Compound & Symmetry & Case & Theory & Lowest Γ-point phonon frequency excluding acoustic modes (imaginary reported as negative) [1/cm] \\
\hline
ScZrIr$_2$ & Fm$\bar{3}$m & - & PBEsol & 92.71 \\
NbPt$_2$ & Immm & +1.6% equibiaxial strain in (001) & HSE06 & 99.98 \\